First-principles data

Sr2MnI6 (P-31m) by LDA → largest spin moment on one atom 4.304 μB